DFT results

Formula, System, observed, Method, Ionization energy [eV]
α-quartz SiO2, "(0001)-oriented surface, 9.1 Å film", SiO2 (amorphous): ionisation energy = 9.4 eV, revPBE, 8.23